First-principles data

When an O atom (in C6H15HfO3; bonded to C and Hf; one of 2 alike) of the adsorbed product of the step O-Hf(OiPr)3* + H2O → O-Hf(OH)(OiPr)2* + iPrOH (earlier: Hf(OiPr)4 monomer binds at O-H and loses OiPr as iPrOH) on OH-terminated α-cristobalite SiO<sub>2</sub>(101) bearing 4.9 single Si–OH groups per square nanometer (coverage 0.61 × 10¹⁴ cm⁻²) is calculated with r²SCAN on r²SCAN+rVV10 geometries (remark: the product may have lower forms), the Bader charge on O in the ground state is -1.21 e, the QTAIM charge of O in the presence of the core hole, including the hole's charge is -0.70 e, the Bader electron gain ΔN of the adsorbate in response to core ionization (overestimates the transferred charge) is 0.14 and the CLS_max − CLS_min for O 1s over like atoms (initial state) is 0.12 eV.